{"formula": "GaO", "sg": "Imm2", "case": "+1% uniaxial strain along [010], other dimensions held", "xc": "revPBE0", "calculated bandgap [eV]": 3.51}